Computed values

La2Ir2Ga3Sb3 [Cm], -1% biaxial strain in the (001) plane | vdW-DF-cx | density of states N(E) averaged over approximately EF ± 0.2 eV 0.370 states/eV per atom
C15 Laves phase Pd2Ba [Fd-3m, #227] | DFT (PBEsol) (remark: doubtful) | density of states N(E) averaged over approximately EF ± 0.2 eV 0.230 states/eV per atom
InSbTe3, isolated sheet, +1.5% biaxial strain in its plane | DFT (PBEsol) (remark: doubtful) | VBM depth below vacuum 4.97 eV
niobium(III) nitride (NbN) [I41md, #109], -0.75% biaxial strain in the (001) plane | PET-OMAD-S (machine-learned potential) | strain energy per atom 2.480 meV atom⁻¹ | average of the two in-plane principal stresses (tension taken as positive) -5.069 GPa
Ba2SnTe4 [I4/mmm] | PET-OMAD-S (machine-learned potential) | V/N 38.9 Å^3/atom
titanium monoaluminide (TiAl) [P-6m2, #187], -1.6% biaxial strain in the (11-20) plane | DFT-LDA | density of states N(E) averaged over approximately EF ± 0.2 eV 1.285 states/eV per atom | Fermi-surface average of vF 2.893 10⁵ m/s
Sn5Ge4C [R3m, #160] | SevenNet-l3i5 (machine-learned potential) | c44 16.04 GPa
Sn2CdO3 [C2/m, #12], +2.4% uniaxial strain along [010], other dimensions held | r2SCAN+D3(BJ)-ATM | direction-averaged hole mass mh (harmonic mean) 1.442 m0 | strain energy per atom 5.255 meV atom⁻¹ | stress along the uniaxial loading direction (positive for tension) 3.938 GPa